First-principles data

Calculations on ZnGeN$_{2}$ (R-3m) with DFT (LDA) yield a hole mass (harmonic mean over directions) of 0.618 m_e, a shear modulus (Hill average) of 106.3 GPa, a Young's modulus (Hill average) of 275.5 GPa, an elastic constant C11 of 466.8 GPa and an elastic constant C12 of 129.8 GPa.
With DFT-PBEsol, we obtain for Li$_{5}$AgO$_{2}$S (P4/mmm) a hole mass (harmonic mean over directions) of 1.121 m_e, a shear modulus (Hill average) of 24.58 GPa, a Young's modulus (Hill average) of 64.49 GPa, an elastic constant C11 of 105.0 GPa and an elastic constant C12 of 12.42 GPa.